First-principles data

Calculations on PtTaTe4 (P2/m, monoclinic) with DFT (LDA) yield a density of states within about 0.2 eV of the Fermi level of 0.614 states/eV per atom.
With DFT-r2SCAN, we obtain for Ni3Co3FeMn (R-3m, rhombohedral) a density of states within about 0.2 eV of the Fermi level of 0.645 states/eV per atom, a spin polarisation near the Fermi level of -55.38 % and a largest spin moment on one atom of 3.341 μB.
Calculations on NbYCS (R3m, rhombohedral) (under 1.5 GPa pressure) with DFT-PBEsol yield a density of states within about 0.2 eV of the Fermi level of 0.273 states/eV per atom and a mean Fermi velocity of 3.501 10⁵ m/s.
With DFT-PBEsol, we obtain for RhRuCr6N2 (P4/mmm, tetragonal) a density of states within about 0.2 eV of the Fermi level of 1.305 states/eV per atom.